Formula	Symmetry	Functional	Remark	Enthalpy of mixing ΔH_mix from the R3̄c end members Fe₂O₃ and Ga₂O₃ [meV per atom]
LiNbO3-type GaFeO3	R3c	PET-OMat-S (machine-learned potential)	not the ground state; doubtful: the cell and its end members may not have kept one structure	-0.081